* Al2PSb (P-4m2, No. 115): PBEsol (remark: doubtful) me* 0.20 mₑ